DFT results

With r²SCAN on HSE06 geometries, we obtain for Pt on Si's site in diamond cubic Si in Fd-3m (charge +1, spin 1/2, about C3v symmetry, nucleus: Si with 4 Si at 2.35 to 2.36 Å, 5.88 Å from the atom with the most spin, mean of 3 alike) a net spin on the atom (in its Voronoi cell) of 0.010 electrons.